DFT results

PBEsol on HSE06 geometries predicts that O-site P in bixbyite indium oxide (charge +2, spin 1/2, about C1 symmetry) (remark: this charge is never the stable one) has a summed spin population Σρ(In) of 0.09 electrons, a summed spin population Σρ(O) of 0.38 electrons and a summed spin population Σρ(P) of 0.53 electrons.

PBE0-D3(BJ) on r2SCAN+rVV10 geometries predicts that the reaction Si-H + HCl → Si-Cl + H2 of one molecule with one Si-H bond in amorphous SiCN:H dielectric whose H atomic fraction is 21% (represented by Si46N32C26H28) (at one 1.5 Å bond picked as typical, with the attacked Si bonded to H at 1.50, C at 1.78, C at 1.82 and C at 1.97 Å, and the leaving H to 1 Si) (remark: the same calculation in r2SCAN+rVV10 missed its lab check on reaction energies; the glass is a bond-switching model; this glass's gap and easiest reactions may be those of defects) has a reaction energy ΔE (from the isolated molecule and bare glass, byproduct released as gas, negative if favorable) of -1.02 eV.

optB88-vdW//rev-vdW-DF2 gives Cl loss from SiCl4* to give SiCl3* and Cl* on the Si-terminated (112) facet of tetragonal-phase MoSi2 already carrying 14.5 F adatoms per nm² (1.24 nm² cell) (remark: the same calculation in rev-vdW-DF2 missed its lab check on clean surfaces' barriers; the layer has a lower arrangement that the search missed; the saddle has no imaginary mode on a rigid slab; the surface itself rearranges; may include a further rebuilding of the surface; the saddle is mainly another motion than the bond's breaking) a transition-state energy referenced to the vapour-phase reactant of 2.48 eV and a difference in gas-referenced transition-state energy between the covered and clean surfaces (covered − clean) of 2.12 eV.

LAK on r2SCAN geometries gives an O atom (bonded to 2 In and 2 Zn; 3.02 Å from the defect) at an O vacancy with one H 4.6 Å away (charge -1; as H on metal; the missing O was bonded to 3 In and 1 Zn; the metals nearest to the vacant site are In at 1.7 Å, In at 2.3 Å, In at 2.5 Å, In at 2.5 Å and Zn at 3.5 Å) in amorphous In-Zn-O with In:Zn = 1:1 (remark: such values missed their lab check; a learned potential made the glass; it may ionize in a larger cell; metals trap two of the electrons, and in HSE06 such forms are almost never as stable as charge +1) a ¹⁷O quadrupole coupling constant (C_Q) of 5.97 MHz.